DFT results

compound & system & functional & strain energy per atom [meV per atom] & σ (uniaxial, tension positive) [GPa] \\
\hline
wurtzite zinc(II) selenide & +1% uniaxial strain along [0001] & GGA-PBE & 0.555 & 0.959 \\